Computed values

SrMg2BiSb (P3m1)
functional: r²SCAN with spin–orbit coupling
remark: The undoped crystal's own electrons and holes change the coefficient by 10 μV/K or more up to 10¹⁸ per cm³ at 900 K, and the second set's often at heavier doping and lower temperature too. Those values hang on the gap, and on giving electrons and holes the same relaxation time. r2SCAN usually makes a gap too narrow. HSE06 gives these bands a gap of 0.86 eV
intrinsic thermopower at 600 K: -104 μV/K
intrinsic thermopower at 900 K: -106 μV/K

AgZn2GaSe4 (Pm)
functional: HSE06 with spin–orbit coupling
intrinsic thermopower at 300 K: -537 μV/K
intrinsic thermopower at 600 K: -304 μV/K
intrinsic thermopower at 900 K: -221 μV/K